Computed values

compound, system, method, remark, result
thermal ALD of Ni₂Si on Ni-terminated δ-Ni₂Si(100) (b < a < c setting) using NiCl₂ followed by SiH₃CH₃, "doses: 10 Pa for 2 s then 100 Pa for 10 s, with 5 s purges", a mean-field microkinetic model on RPBE//rev-vdW-DF2 (worse than guessing on published processes), "this model missed its lab check; growth from the precursor alone may be false; some by-products' volatility is assumed; saturation is unsure, as dense layers rebuild the surface; self-limited growth, off the film's composition; the amount may depend on the film's assumed reach", net areal density of Ni atoms added per cycle at 100 °C 20 atoms/nm²; net areal density of Si atoms added per cycle at 100 °C 40 atoms/nm²; net areal density of Ni atoms added per cycle at 200 °C 25 atoms/nm²; net areal density of Si atoms added per cycle at 200 °C 50 atoms/nm²; net areal density of Ni atoms added per cycle at 300 °C 29 atoms/nm²; net areal density of Si atoms added per cycle at 300 °C 58 atoms/nm²
"NiSi₂ ALD (thermal, substrate: Si-terminated NiSi₂(111), pulse 1: NiCp(allyl), pulse 2: SiH₃Cl)", "doses: 10 Pa for 2 s then 100 Pa for 10 s, with 5 s purges", a mean-field microkinetic model on rev-vdW-DF2 (worse than guessing on published processes), "this model missed its lab check; growth from the precursor alone may be false; the model has no sink for the precursor's carbon, so any that stays limits growth; some by-products' volatility is assumed; saturation is unsure, as dense layers rebuild the surface; self-limited growth, off the film's composition, with solid C favoured; not yet steady", net areal density of Ni atoms added per cycle at 300 °C 0.23 atoms/nm²; net areal density of Si atoms added per cycle at 300 °C 0.11 atoms/nm²
"thermal ALD of NiSi on Ni/Si-terminated NiSi(111) using NiCl₂, SiH₄ and H₂ in sequence", "doses: 10 Pa for 2 s then 100 Pa for 10 s then 100 Pa for 10 s, with 5 s purges", a mean-field microkinetic model on r2SCAN+rVV10//rev-vdW-DF2 (worse than guessing on published processes), "this model missed its lab check; growth from the precursor alone may be false; some by-products' volatility is assumed; no growth of NiSi, with solid NiCl2 favoured; that may be false, as this functional puts deposition too far uphill", net areal density of Ni atoms added per cycle at 100 °C 0.00 atoms/nm²; net areal density of Si atoms added per cycle at 100 °C 0.00 atoms/nm²